{"compound": "hexagonal La2AgSi3", "space_group": "P-6m2, hexagonal", "method": "PBEsol", "C33 [GPa]": 119.4, "C44 [GPa]": 59.13, "isotropically averaged Drude plasma energy [eV]": 3.699, "free-carrier plasma energy in the ab plane [eV]": 4.335, "intraband plasma frequency ωp (E ∥ c) [eV]": 1.861, "orientationally averaged ρλ figure of merit [10⁻¹⁶ Ω m²]": 16.75}
{"compound": "rhombohedral RbIBr2", "space_group": "R-3m, rhombohedral", "method": "HSEsol", "bulk modulus B0 [GPa]": 11}
{"compound": "monoclinic Zn5S3Te2", "space_group": "C2, monoclinic", "method": "PBEsol", "bulk modulus B0 [GPa]": 65}
{"compound": "trigonal InAl2P2As", "space_group": "P3m1, trigonal", "system": "biaxially strained by +3% in the (10-10) plane", "method": "r²SCAN", "energy difference ΔE with respect to the unstrained lattice [meV/atom]": 19.24, "direction-averaged in-plane stress σip (positive for tension) [GPa]": 4.359}
{"compound": "tetragonal InGeGaTe3", "space_group": "I4mm, tetragonal", "method": "LDA", "frequency of the lowest Γ-point optical mode (negative values denote imaginary frequencies) [cm^-1]": -37.77}
{"compound": "tetragonal MoNi2Al", "space_group": "P4/mmm, tetragonal", "method": "PBEsol", "DOS within ~0.2 eV of EF [states/eV per atom]": 0.852, "arithmetic mean of the Voigt and Reuss shear moduli [GPa]": 98.78, "Hill-averaged Young's modulus [GPa]": 256.9, "C11 [GPa]": 340.0, "C12 [GPa]": 129.6, "C13 [GPa]": 182.4}
{"compound": "trigonal BaSrS2O8", "space_group": "P-3m1, trigonal", "method": "MACE-MPA-0 (machine-learned potential)", "atomic volume [Å^3/atom]": 18}
{"compound": "RaCaSe2", "space_group": "R-3m", "method": "PBEsol", "remark": "doubtful: two programs disagree under PBEsol", "hole conductivity effective mass (directional harmonic mean) [mₑ]": 0.394}
{"compound": "tetragonal Sc3Ir2Zn", "space_group": "P4/mmm, tetragonal", "method": "PBEsol", "isotropically averaged Drude plasma energy [eV]": 3.803, "free-carrier plasma energy in the ab plane [eV]": 3.686, "intraband plasma frequency ωp (E ∥ c) [eV]": 4.027, "orientationally averaged ρλ figure of merit [10⁻¹⁶ Ω m²]": 19.16, "in-plane ρλ product [10⁻¹⁶ Ω m²]": 20.28, "c-axis resistivity scaling figure of merit (ρ0λ) [10⁻¹⁶ Ω m²]": 17.26}
{"compound": "tetragonal K2MgSnS4", "space_group": "I-42m, tetragonal", "method": "r²SCAN", "frequency of the lowest Γ-point optical mode (negative values denote imaginary frequencies) [cm^-1]": 84.19, "mean high-frequency relative permittivity": 4.140, "directionally averaged long-wavelength refractive index": 2.035, "refractive index difference ne − no": 0.148}
{"compound": "tetragonal HfTi2InB", "space_group": "P4/mmm, tetragonal", "method": "r2SCAN+SOC", "atomic volume [Å^3/atom]": 17}
{"compound": "RbScZnBr3Cl3", "space_group": "P1", "method": "SevenNet-l3i5+D3(BJ) (machine-learned potential)", "arithmetic mean of the Voigt and Reuss shear moduli [GPa]": 5.79, "Hill-averaged Young's modulus [GPa]": 15.58, "max. Γ phonon freq. (computed cell) [cm^-1]": 294.6, "mixing energy relative to RbScZnBr6 and RbScZnCl6 in the P312 structure [meV/atom]": -1.193, "Hill-averaged Poisson ratio": 0.346, "polycrystalline longitudinal elastic wave velocity vl [km/s]": 2.739}